Simulation summary

When V_P near the Al2O3/InP(001) interface with In termination (1.9 Å into the InP from interface 2, the lower cation-terminated (001) face of InP against Al2O3, at a site bonded to 4 In) is calculated with HSE06 (remark: one site in one model; one charge is only metastable; the defect moves or rebonds away from this site; includes a wider rearrangement of the stack; this method missed its lab check), the energy of the +1/0 transition level relative to the valence-band edge of InP is 1.71 eV, the E_CBM(InP) − ε(+1/0) is -0.39 eV, the thermodynamic transition level ε(+1/0) relative to the valence band maximum of amorphous Al2O3 is 3.01 eV and the trap level (+1/0) below EC of a-Al2O3 is 2.43 eV.